Calculated properties

crystal  case  functional  remark  result
Pca21-phase ZrO2 doped with 12.5% Y and 6.25% Si (cation-site basis) and containing 3.12% compensating O vacancies (O-site basis)  zero external stress, single Zr26Y4Si2O62 SQS cell, lowest-lying free (unconstrained) switching path found, 32-f.u. cell  PBEsol  not checked against measurements  ferroelectric switching barrier 68.5 meV per formula unit
wurtzite AlN alloyed with Be at 4.17% of the metal sites and O at 4.17% of the non-metal sites  zero external stress, single Al46Be2N46O2 SQS cell, lowest-lying free (unconstrained) switching path found, 48-f.u. cell  r2SCAN+rVV10  not checked against measurements  ferroelectric switching barrier 91.7 meV per formula unit
polar orthorhombic HfO2 with Si substituting for 6.25% of the cations  (111) film, biaxial strain ε = +2%, one Hf30Si2O64 quasirandom cell, lowest-lying unconstrained +P to −P path found, 32 f.u.  PBEsol  not checked against measurements; the polar phase is strongly distorted; the path passes a structure below both polar states  ferroelectric switching barrier 5.6 meV per formula unit
Mg-doped polar orthorhombic Hf0.5Zr0.5O2 (Pca2₁) with Mg on 3.12% of cation sites and charge-compensating vacancies on 1.56% of O sites  (001) film, biaxial strain ε = 0%, one Zr16Hf15MgO63 quasirandom cell, lowest-lying unconstrained +P to −P path found, 32 f.u.  r2SCAN  not checked against measurements; the path passes a structure below both polar states  ferroelectric switching barrier 32.7 meV per formula unit
Ca-doped polar orthorhombic Hf0.5Zr0.5O2 (Pca2₁) with Ca on 3.12% of cation sites and charge-compensating vacancies on 1.56% of O sites  Zr16Hf15CaO63 SQS (one configuration), (111) film strained biaxially by -2%, collective polarization reversal with role reversal of polar and spacer layers  LDA  not checked against measurements  ferroelectric switching barrier 45.8 meV per formula unit; energy of the polarization-reversed state with respect to the starting state, for a fixed dopant arrangement 29.4 meV per formula unit; spontaneous polarisation along c, taken as half the switched charge 54.2 μC/cm²
wurtzite Al0.67Sc0.33N alloyed with Mg at 4.17% of the metal sites and O at 4.17% of the non-metal sites  stress-free, single Al30Sc16Mg2N46O2 special quasirandom structure, collective polarization reversal through the hexagonal-BN-like intermediate  PBEsol  not checked against measurements  ferroelectric switching barrier 43.6 meV per formula unit; energy of the polarization-reversed state with respect to the starting state, for a fixed dopant arrangement 5.8 meV per formula unit
Pb-doped polar orthorhombic HfO2 (Pca2₁) with Pb on 6.25% of cation sites and charge-compensating vacancies on 3.12% of O sites  0 GPa, one Hf30Pb2O62 quasirandom supercell, spatially uniform +P to −P switching, tetragonal pathway  r2SCAN+rVV10  not checked against measurements; the tetragonal structure is distorted  ferroelectric switching barrier 97.1 meV per formula unit; energy of the polarization-reversed state with respect to the starting state, for a fixed dopant arrangement 89.2 meV per formula unit; spontaneous polarisation along c, taken as half the switched charge 43.0 μC/cm²
wurtzite-structure ZnO containing 4.17 at.% lithium and 4.17 at.% indium relative to total cations  zero external stress, single Zn44Li2In2O48 SQS cell, lowest-lying free (unconstrained) switching path found, 48-f.u. cell  r2SCAN+rVV10  not checked against measurements  ferroelectric switching barrier 61.5 meV per formula unit
polar orthorhombic ZrO2 with Ti substituting for 25% of the cations  zero external stress, single Zr24Ti8O64 SQS cell, lowest-lying free (unconstrained) switching path found, 32-f.u. cell  PBEsol  not checked against measurements; may be too low  ferroelectric switching barrier 20.4 meV per formula unit
wurtzite-structure AlN with 33.3% of its cation sites occupied by Sc  uniform switching path through layered-hexagonal, (0001) film, ε_biax = -3%, one quasirandom Al32Sc16N48 cell  LDA  not checked against measurements  ferroelectric switching barrier 415.9 meV per formula unit; energy of the polarization-reversed state with respect to the starting state, for a fixed dopant arrangement 1.3 meV per formula unit
wurtzite-structure AlN with 33.3% of its cation sites occupied by Gd  (0001) film, biaxial strain ε = -1%, one Al32Gd16N48 quasirandom cell, lowest-lying unconstrained +P to −P path found, 48 f.u.  PBEsol  not checked against measurements  ferroelectric switching barrier 23.5 meV per formula unit
wurtzite-structure Al0.67Sc0.33N with 16.7% of its cation sites occupied by La  (0001) film, biaxial strain ε = -2%, one Al24Sc16La8N48 quasirandom cell, lowest-lying unconstrained +P to −P path found, 48 f.u.  HSE06 on r2SCAN+rVV10 geometries  not checked against measurements  ferroelectric switching barrier 31.4 meV per formula unit